First-principles data

With DD-r2SCAN, we obtain for Ga on Si's site next to Zr on Si's site in α-quartz SiO2 in P3221 (net spin 2 μB at charge +1 and 1 μB at charge 0, in a metastable form at charge 0) (remark: it has rearranged away from the named sites; the same atoms are lower as another defect; one vibration describes it poorly; such values missed their lab check) a Huang Rhys factor (charge +1, from the geometry of charge 0) of 54, an effective phonon energy (charge +1, along the +1/0 configuration coordinate) of 32 meV, a Huang Rhys factor (charge 0, from the geometry of charge +1) of 75 and an effective phonon energy (charge 0, along the +1/0 configuration coordinate) of 33 meV.